CoPd in Pmma, No. 51, at a pressure of 20 GPa
functional: DFT-r2SCAN
density of states N(E) averaged over approximately EF ± 0.2 eV: 0.750 states/eV per atom
avg. Fermi velocity vF: 3.613 10⁵ m/s
degree of spin polarisation around EF: -68.78 %
max. atomic spin moment ms: 2.133 Bohr magnetons
experiment: CoPd (phase not stated) at ambient pressure: ordered moment = 1.97 μB (for Co, neutron diffraction)